Simulation summary

[optB88-vdW] Nb3Ru (Fm-3m) (remark: doubtful: differences from other cells or methods may come from unequal k-meshes, smearings or other settings): lowest optical phonon frequency at Γ (imaginary shown as negative) = 187.1 1/cm
[non-SCC DFTB (tight binding)] 15R-SiC (R3m), -0.8% uniaxial strain along [11-20]: lowest optical phonon frequency at Γ (imaginary shown as negative) = 172.6 1/cm
[DFT-r2SCAN] rhombohedral BiLi2CsBr6 (R-3, #148), ε_biax = -1% in the (10-10) plane: lowest optical phonon frequency at Γ (imaginary shown as negative) = 30.85 1/cm, average high-frequency dielectric constant = 3.060, n_avg (long-wavelength limit, mean over directions) = 1.749
[DFT-PBEsol] trigonal Cr6O (P-31m, #162): lowest optical phonon frequency at Γ (imaginary shown as negative) = 113.3 1/cm
[PET-OMAD-S+D3(BJ) (machine-learned potential)] monoclinic AlWO4 (C2/m, #12), (001) in-plane biaxial strain of +2%, no out-of-plane cell relaxation: lowest optical phonon frequency at Γ (imaginary shown as negative) = 160.4 1/cm
[rVV10] trigonal Ti3SSe5 (P3m1, #156): lowest optical phonon frequency at Γ (imaginary shown as negative) = 24.69 1/cm
[DFT-r2SCAN] CdS (R3m): lowest optical phonon frequency at Γ (imaginary shown as negative) = 29.56 1/cm
[MACE-MPA-0 (machine-learned potential)] CdHgZn2Se4 (P-42m): lowest optical phonon frequency at Γ (imaginary shown as negative) = 29.67 1/cm
[PET-MAD-S 1.6 (machine-learned potential)] trigonal SiGe4C (P3m1, #156), +2.25% [1-100] uniaxial strain: lowest optical phonon frequency at Γ (imaginary shown as negative) = 67.04 1/cm
[DFT-PBEsol] rhombohedral ordered Mg0.5Hg0.5Se (R-3m, #166): lowest optical phonon frequency at Γ (imaginary shown as negative) = 58.59 1/cm, average high-frequency dielectric constant = 7.161, n_avg (long-wavelength limit, mean over directions) = 2.676
[DFT-HSE06] V2Ru (P4/mmm): lowest optical phonon frequency at Γ (imaginary shown as negative) = 85.18 1/cm
[rVV10] monoclinic Sn2HfS4Se2 (Cm, #8), (001) in-plane biaxial strain of +2.4%, no out-of-plane cell relaxation: lowest optical phonon frequency at Γ (imaginary shown as negative) = 41.12 1/cm
[DFT-PBEsol] orthorhombic SnZnPb2S4 (Pmm2, #25): lowest optical phonon frequency at Γ (imaginary shown as negative) = -131.5 1/cm
[DFT-PBEsol] tetragonal HfGa2ZnN4 (I-42m, #121): lowest optical phonon frequency at Γ (imaginary shown as negative) = 155.7 1/cm, average high-frequency dielectric constant = 6.529, n_avg (long-wavelength limit, mean over directions) = 2.555, Δn (ne − no) = 0.058
[GFN1-xTB (tight binding)] Ti3SeO5 (P31m) (remark: doubtful: it relaxed to a cell whose proportions differ from the given one's by over 8%): lowest optical phonon frequency at Γ (imaginary shown as negative) = -125.2 1/cm
[PET-OMat-S+D3(BJ) (machine-learned potential)] rhombohedral ZnSiS3 (R-3, #148): lowest optical phonon frequency at Γ (imaginary shown as negative) = 46.11 1/cm